Computed values

With SevenNet-0 (machine-learned potential), we obtain for WTi₃Si₈ (Amm2, no. 38) (remark: without LO-TO splitting) a highest zone-center phonon of 377 cm⁻¹.
Calculations on ordered AlP₀.₅Sb₀.₅ (R3m, no. 160) (pressurized to 8 GPa) with DFT (LDA) (remark: without LO-TO splitting) yield a highest zone-center phonon of 470 cm⁻¹.